Computed values

When the (110) rock-salt CsCl surface (Fm-3m, no. 225) (7.3 Å slab) is calculated with MS2 (remark: doubtful: it includes the strain energy of another functional's geometry), the γ_surf is 0.2 J m⁻². We ran MACE-MPA-0 (machine-learned potential) on Mn₂SbBi (P-6m2, no. 187) and found that its bulk modulus B is 62 GPa. We ran DFT-PBE on In₂AlP₂As (Cm, no. 8) and found that its mean atomic volume is 25 Å3/atom. When a neutral Ga vacancy in GaAlP2 (R3m) (28-atom cell) is calculated with DFT-PBE (remark: doubtful: the moment doesn't fit the electron count, so bands are partly filled on this k-mesh), the total spin magnetic moment of the cell is 1.222 μB and the highest spin moment of any atom is 0.167 μB. We ran vdW-DF-C09 on the (100) Sr₂ZrTiO₆ surface (I4/m, no. 87) (11.4 Å slab) and found that its EA is 3.0 eV. When Y₂PS (P4/mmm, no. 123) is calculated with SCAN (remark: doubtful: it includes the strain energy of another functional's geometry), the enthalpy of mixing ΔH_mix from the Fm-3m end members YS and YP is -64.22 meV/atom. We ran PBE+rVV10L on niobium-site tantalum in WNbSe₂Te₂ (P3m1, no. 156) (1 out of 4) and found that its mean density of states in a window of roughly ±0.4 eV centred on EF is 0.447 states/eV per atom. When TiN (Fm-3m) is measured, the formation enthalpy is -336.4 kJ/mol, or -1.7432 eV/atom (298 K, nonstoichiometric compound). We ran PET-OMAD-S (machine-learned potential) on rock-salt TiN and found that its enthalpy of formation is -2.0 eV atom⁻¹.